First-principles data

At the r²SCAN level, Ba$_{2}$OTe (R$\bar{3}$m, no. 166) (remark: doubtful: it includes the strain energy of another functional's geometry) shows a formation enthalpy of -2.24 eV per atom.
According to optB88-vdW, PtHfS$_{4}$ (P2/m, no. 10) (+1.5% strain applied along the [100] axis) has a computed E$_{g}$ (direct) of 0.971 eV.
At the PBE+D3(BJ) level, Sn$_{2}$CO$_{2}$ (I$\bar{4}$m2, no. 119) shows an average volume per atom of 14.5 Å3/atom.
At the GGA-PBE level, GaTaO4 (Cmc21) (-2% biaxial strain in the (010) plane) shows an effective mass of electrons of 0.69 m_0.
According to r²SCAN, SnCuAg$_{2}$ (Pmm2, no. 25) has a density of states within about 0.2 eV of the Fermi energy of 0.257 states/eV per atom.
At the vdW-DF-cx level, La$_{3}$Si$_{2}$N$_{3}$O$_{4}$ (Immm, no. 71) shows an average volume per atom of 11.8 Å3/atom.
At the GGA-PBEsol level, Co4NiSi10 (Immm) (+3.6% shear strain between [100] and [001]) shows a density of states within about 0.4 eV of the Fermi energy of 0.279 states/eV per atom, a strain energy of 2.560 meV per atom and a tangential stress of 1.841 GPa.
At the PW91 level, ordered W$_{0.5}$Mo$_{0.5}$N (P3m1, no. 156) (remark: doubtful) shows an average v$_{F}$ of 3.283 10⁵ m/s.
At the GGA-PBEsol level, TaTi$_{2}$ZrSi$_{4}$ (Pmmm, no. 47) (pressurized to 16 GPa) shows a density of states within about 0.2 eV of the Fermi energy of 0.476 states/eV per atom.
According to PBE+D3(BJ), TaLuS$_{2}$Se$_{2}$ (Pm, no. 6) has an average volume per atom of 22.6 Å3/atom.
According to MACE-MPA-0 (machine-learned potential), Ge3Sn (C2/m) (+4.5% shear strain between [001] and [010]) has a strain energy of 4.352 meV per atom and a tangential stress of 1.167 GPa.
According to PET-OMAD-S (machine-learned potential), ordered GeS$_{0.2}$Te$_{0.8}$ (I4/mmm, no. 139) has a minimum optical phonon frequency ω$_{min}$ at the Γ point (imaginary modes negative) of -144.2 cm⁻¹.
At the GGA-PBE level, GaCuSSe (Cc, no. 9) (+2.4% biaxial (100) strain at constant perpendicular cell length) shows a computed E$_{g}$ (direct) of 0.181 eV. Experimentally, unstrained GaCuSSe (I-42d) has an optical gap of 1.92 eV (temperature not clearly stated, probably 77 K, absorption).
At the HSE level, zinc-blende aluminum phosphide ((111)-plane biaxial strain: -1.6%) shows a computed E$_{g}$ (direct) of 4.103 eV. Experimentally, unstrained AlP (zincblende, F-43m) has a smallest direct gap of 3.62 eV (300 K, excitonic gap, photoluminescence).
According to GGA-PBEsol, SnFe$_{3}$ (Fm$\bar{3}$m, no. 225) (remark: doubtful: it includes the strain energy of another functional's geometry) has a formation enthalpy of 0.05 eV per atom.
According to GGA-PBE, LiCsSO (P3m1, no. 156) has a formation enthalpy of -0.95 eV per atom.